SrTa2Nb2O11 (Cm) by HSE06 hybrid DFT -> ρ_calc 5.353 g/cc, mean NN distance 1.893 Å, length of lattice vector a 9.747 Å, lattice parameter b 5.762 Å, lattice parameter c 9.498 Å, conventional unit cell angle β 109.3 degrees
SnB2ZrO6 (R-3, rhombohedral) by r2SCAN meta-GGA -> ρ_calc 4.474 g/cc, mean NN distance 1.567 Å, length of lattice vector a 5.050 Å, lattice parameter c 16.51 Å, average nearest-neighbor distance at the 6-coordinate Zr site 2.097 Å
La6ZnCuAl6Si4 (P-62m, hexagonal) by r2SCAN meta-GGA -> ρ_calc 5.119 g/cc, mean NN distance 2.836 Å, length of lattice vector a 7.262 Å, lattice parameter c 8.783 Å, average nearest-neighbor distance at the 9-coordinate Zn site 2.848 Å
CaMgO4 (R-3), P-1 order with 50% unlike pairs by HSE06 hybrid DFT -> ρ_calc 3.143 g/cc, mean NN distance 1.710 Å, length of lattice vector a 7.230 Å, lattice parameter c 17.98 Å
Sc4Pd4Cu4Ga2AlIn (I-42m) by r2SCAN meta-GGA -> ρ_calc 7.504 g/cc, mean NN distance 2.682 Å, length of lattice vector a 6.298 Å, lattice parameter c 12.73 Å, average first-shell bond length around the Sc site 2.857 Å
Hf3Sn (P63/mmc, hexagonal) by r2SCAN meta-GGA -> ρ_calc 12.70 g/cc, mean NN distance 3.111 Å, length of lattice vector a 6.240 Å, lattice parameter c 5.074 Å, average nearest-neighbor distance at the 12-coordinate Hf site 3.115 Å
Zr3Si4C7 (R3m) by r2SCAN meta-GGA -> ρ_calc 4.335 g/cc, mean NN distance 1.968 Å, length of lattice vector a 3.271 Å, lattice parameter c 58.31 Å, average nearest-neighbor distance at the 4-coordinate Zr site 2.142 Å
TaNb3B4 (Pm-3m), -0.8% uniaxial strain along [110] by r2SCAN meta-GGA -> ρ_calc 8.600 g/cc, mean NN distance 2.296 Å, d_min(B–first shell) 2.296 Å, distance from B to its farthest first-shell neighbor 2.303 Å, mean transverse normal strain 0.211 %
Zr3Ni4 (I4/mmm, tetragonal) by r2SCAN meta-GGA -> ρ_calc 7.777 g/cc, mean NN distance 2.640 Å, length of lattice vector a 3.280 Å, lattice parameter c 20.18 Å, average first-shell bond length around the Zr site 2.938 Å
Pd6AuAl2 (Fmmm) by r2SCAN meta-GGA -> ρ_calc 11.03 g/cc, mean NN distance 2.620 Å, length of lattice vector a 4.150 Å, lattice parameter b 10.42 Å, lattice parameter c 12.39 Å, average nearest-neighbor distance at the 12-coordinate Au site 2.746 Å
Cd2SSe (R3m) by rVV10 -> ρ_calc 6.079 g/cc, mean NN distance 2.817 Å, length of lattice vector a 3.938 Å, lattice parameter c 20.49 Å, average nearest-neighbor distance at the 3-coordinate Cd site 2.816 Å
CuTa2Sb3 (P-4m2) by r2SCAN meta-GGA -> ρ_calc 11.12 g/cc, mean NN distance 2.791 Å, length of lattice vector a 3.758 Å, lattice parameter c 8.361 Å, average nearest-neighbor distance at the 9-coordinate Ta site 2.875 Å
Ag2HgSnSTe3 (Cc) by r2SCAN meta-GGA -> ρ_calc 6.267 g/cc, mean NN distance 2.626 Å, length of lattice vector a 12.49 Å, lattice parameter b 9.028 Å, lattice parameter c 8.927 Å, conventional unit cell angle β 90.98 degrees
Na2InAlS4 (I-4, tetragonal) by DFT (PBEsol) -> ρ_calc 2.724 g/cc, mean NN distance 2.410 Å, length of lattice vector a 6.397 Å, lattice parameter c 9.416 Å, average nearest-neighbor distance at the 4-coordinate S site 2.564 Å
SrHSeBr (P63mc, hexagonal) by r2SCAN meta-GGA -> ρ_calc 3.655 g/cc, mean NN distance 2.280 Å, length of lattice vector a 5.114 Å, lattice parameter c 9.928 Å, average nearest-neighbor distance at the 13-coordinate Sr site 3.525 Å
Nb2GeSTe (P3m1, trigonal) by r2SCAN+D3(BJ) -> ρ_calc 6.494 g/cc, mean NN distance 2.592 Å, length of lattice vector a 3.636 Å, lattice parameter c 9.337 Å, average nearest-neighbor distance at the 6-coordinate Ge site 2.555 Å